Simulation summary

## Rb7NbAs4 (Pmn21)
r2SCAN+rVV10 results
average Bader volume per Rb atom: 30.6 Å³
average Bader volume per Nb atom: 18.1 Å³
average Bader volume per As atom: 48.2 Å³

## HoTeO3Cl (Pnma)
DFT (r2SCAN) results
average Bader volume per Ho atom: 13.4 Å³
average Bader volume per Te atom: 21.1 Å³
average Bader volume per Cl atom: 32.8 Å³
average Bader volume per O atom: 16.1 Å³

## ZnPdBa (P63/mmc)
DFT (r2SCAN) results
average Bader volume per Ba atom: 28.2 Å³
average Bader volume per Pd atom: 30.1 Å³
average Bader volume per Zn atom: 21.7 Å³

## Ti2CaO5 (Pmmn)
DFT (r2SCAN) results
average Bader volume per Ca atom: 11.9 Å³
average Bader volume per Ti atom: 7.7 Å³
average Bader volume per O atom: 15.1 Å³

## MnK4As2S8 (P2/c)
r2SCAN+rVV10 results
average Bader volume per K atom: 21.4 Å³
average Bader volume per Mn atom: 12.3 Å³
average Bader volume per As atom: 14.2 Å³
average Bader volume per S atom: 33.2 Å³

## Hf2PtAu3 (P4mm)
DFT (r2SCAN) results
average Bader volume per Hf atom: 12.6 Å³
average Bader volume per Pt atom: 20.9 Å³
average Bader volume per Au atom: 20.7 Å³

## Ga3BN4 (Cm)
DFT (r2SCAN) results
average Bader volume per Ga atom: 8.8 Å³
average Bader volume per B atom: 2.4 Å³
average Bader volume per N atom: 12.6 Å³

## Zn6HfMg (Amm2)
DFT (r2SCAN) results
average Bader volume per Mg atom: 6.0 Å³
average Bader volume per Hf atom: 15.8 Å³
average Bader volume per Zn atom: 17.4 Å³

## In3Y2Si2 (C2/m)
DFT (r2SCAN) results
average Bader volume per Y atom: 16.8 Å³
average Bader volume per In atom: 24.9 Å³
average Bader volume per Si atom: 24.0 Å³

## ZrTl3Br7 (Cm)
r2SCAN+rVV10 results
average Bader volume per Tl atom: 32.6 Å³
average Bader volume per Zr atom: 12.8 Å³
average Bader volume per Br atom: 37.8 Å³

## NiCuS2 (P-4m2)
DFT (r2SCAN) results
average Bader volume per Cu atom: 12.7 Å³
average Bader volume per Ni atom: 11.9 Å³
average Bader volume per S atom: 21.3 Å³

## C10H9IO2S (P-1)
r2SCAN+rVV10 results
average Bader volume per C atom: 10.2 Å³
average Bader volume per H atom: 6.5 Å³
average Bader volume per O atom: 16.4 Å³
average Bader volume per S atom: 15.4 Å³
average Bader volume per I atom: 46.3 Å³

## Ni3La3Ge2 (Cmcm)
DFT (r2SCAN) results
average Bader volume per La atom: 23.5 Å³
average Bader volume per Ni atom: 20.0 Å³
average Bader volume per Ge atom: 23.4 Å³

## BiGd3O4Cl4 (Amm2)
DFT (r2SCAN) results
average Bader volume per Gd atom: 15.1 Å³
average Bader volume per Bi atom: 18.6 Å³
average Bader volume per O atom: 12.0 Å³
average Bader volume per Cl atom: 25.7 Å³

## Ru4HfSc3 (R-3m)
DFT (r2SCAN) results
average Bader volume per Sc atom: 9.9 Å³
average Bader volume per Hf atom: 13.2 Å³
average Bader volume per Ru atom: 22.0 Å³

## PuCu2Li2S4 (C2/m)
DFT (r2SCAN) results
average Bader volume per Li atom: 4.3 Å³
average Bader volume per Cu atom: 13.0 Å³
average Bader volume per Pu atom: 18.2 Å³
average Bader volume per S atom: 28.6 Å³

## Mg4Ca8Sr (I4/mmm)
DFT (r2SCAN) results
average Bader volume per Sr atom: 30.1 Å³
average Bader volume per Ca atom: 25.1 Å³
average Bader volume per Mg atom: 64.0 Å³

## MoW5V6 (Immm)
DFT (r2SCAN) results
average Bader volume per V atom: 10.2 Å³
average Bader volume per W atom: 18.8 Å³
average Bader volume per Mo atom: 17.1 Å³

## germanium triphosphide (GeP3) (Pmm2)
DFT (r2SCAN) results
average Bader volume per Ge atom: 15.3 Å³
average Bader volume per P atom: 17.8 Å³

## AlH2Cl3 (Cmcm)
r2SCAN+rVV10 results
average Bader volume per Al atom: 4.5 Å³
average Bader volume per H atom: 8.8 Å³
average Bader volume per Cl atom: 31.7 Å³

## Ir3Sr2Sb4 (Fmmm)
DFT (r2SCAN) results
average Bader volume per Sr atom: 18.9 Å³
average Bader volume per Ir atom: 22.6 Å³
average Bader volume per Sb atom: 27.7 Å³

## zirconium(IV) sulfide (ZrS2) (P21/m)
DFT (r2SCAN) results
average Bader volume per Zr atom: 12.7 Å³
average Bader volume per S atom: 24.5 Å³

## PuCe3O8 (Cmmm)
r2SCAN+U results
average Bader volume per Ce atom: 14.9 Å³
average Bader volume per Pu atom: 15.3 Å³
average Bader volume per O atom: 12.5 Å³

## NiNaRbP2 (Cmcm)
DFT (r2SCAN) results
average Bader volume per Rb atom: 26.2 Å³
average Bader volume per Na atom: 10.1 Å³
average Bader volume per Ni atom: 15.3 Å³
average Bader volume per P atom: 29.6 Å³